First-principles data

Compound & Symmetry & System & Method & Remark & Result \\
\hline
HfSTe & R$\bar{3}$m & external pressure of 2 GPa & SCAN+rVV10 & - & N(E) within ~0.2 eV of E$_{F}$ 0.193 states/eV per atom \\
Nb$_{2}$Ta$_{3}$Mo$_{4}$ & P$\bar{3}$m1 & - & HSE & - & N(E) within ~0.2 eV of E$_{F}$ 0.676 states/eV per atom \\
Cu$_{3}$In & Fm$\bar{3}$m & - & r²SCAN & - & formation energy 0.02 eV per atom \\
ScIrRuB2 & I-4m2 & - & r²SCAN & - & C$_{33}$ 211.6 GPa; C$_{44}$ 84.39 GPa; ν$_{H}$ 0.282; longitudinal wave velocity of the polycrystalline aggregate 5.619 km s⁻¹; shear sound speed (polycrystalline) 3.097 km s⁻¹; Debye temperature (elastic) 446.3 K \\
Ta$_{2}$Mo$_{3}$ & C2/m & - & r²SCAN & - & crystal density 13.06 g/cm³; average nearest-neighbor distance 2.713 Å; unit-cell edge length a 13.07 Å; length of lattice vector b 4.522 Å; c-axis length 2.820 Å; lattice angle β of the conventional cell 97.61 deg \\
WPdTe$_{3}$Se & P3m1 & - & DFT-LDA & - & N(E) within ~0.2 eV of E$_{F}$ 0.458 states/eV per atom \\
Fr2AsOF5 & I4mm & -2.4% uniaxial strain along [110] & r²SCAN & - & CBM effective mass 0.66 m0 \\
UCoSb2 & P4/nmm & - & DFT-LDA & not the ground state & net spin moment 0.38 μ_B/atom \\
Ag$_{2}$YGaGeO$_{6}$ & C2 & external pressure of 6 GPa & HSE & - & CBM effective mass 0.45 m0 \\
Zr$_{2}$PdSi$_{2}$ & Immm & external pressure of 3 GPa & v2-sregTM & - & N(E) within ~0.2 eV of E$_{F}$ 0.603 states/eV per atom \\
NbSi$_{2}$O$_{6}$ & P$\bar{3}$1m & - & r²SCAN & - & formation energy -2.81 eV per atom \\
PoSe$_{3}$ & Im$\bar{3}$m & (001) biaxial strain, ε = +0.75% & GGA-PBEsol & - & N(E) within ~0.2 eV of E$_{F}$ 0.572 states/eV per atom; average Fermi velocity 12.58 10⁵ m/s; strain energy E$_{s}$ 0.869 meV/atom; average in-plane stress (σ$_{xx}$ + σ$_{yy}$)/2 (tensile > 0) 1.018 GPa \\